| formula | space group | method | remark | bulk over shear modulus | longitudinal sound speed [km/s] | transverse sound speed [km/s] | mean sound speed [km/s] | Debye temperature [K] | minimum lattice thermal conductivity [W/(m K)] |
|---|---|---|---|---|---|---|---|---|---|
| Pd4AuSe8 | F-43m | r²SCAN | metallic, and in good metals electrons carry most of the heat | 3.78 | 3.37 | 1.49 | 1.68 | 176 | 0.44 |
| Rb2CaH4 | I4/mmm | r²SCAN | - | 1.41 | 3.90 | 2.35 | 2.60 | 280 | 0.63 |
| TlMo2O2Cl7 | Pmmn | r²SCAN+U+rVV10 | - | 1.80 | 2.69 | 1.52 | 1.69 | 174 | 0.38 |
| boron monoselenide | P-3m1 | r²SCAN+rVV10 | - | 1.46 | 4.56 | 2.73 | 3.02 | 354 | 0.86 |
| Mn13Fe2 | P-1 | r²SCAN | metallic, and in good metals electrons carry most of the heat | 1.40 | 5.05 | 3.05 | 3.38 | 416 | 1.1 |
| Sc3Co2Ge7 | Cmmm | r²SCAN | metallic, and in good metals electrons carry most of the heat | 2.90 | 5.03 | 2.44 | 2.75 | 320 | 0.84 |
| SrVTeO6 | P312 | r²SCAN | - | 2.33 | 5.79 | 3.02 | 3.38 | 421 | 1.1 |
| C13H20Br2O5 | P1 | r²SCAN+rVV10 | - | 2.99 | 3.01 | 1.45 | 1.63 | 229 | 0.74 |